Computed values

band alignment (HSE06, as a correction to r2SCAN+rVV10) predicts that the (110) surface of MgZnSi2P4 (space group I-4) (remark: from the mean of two faces 0.5 eV apart) has a lowest carrier injection barrier from CdTe calculated with the HSE06 hybrid functional of 0.17 eV, a HSE06 valence band offset (hole barrier) from CdTe at the most stable surface of 0.17 eV and a HSE06 conduction band offset relative to CdTe for the most stable surface of 0.25 eV.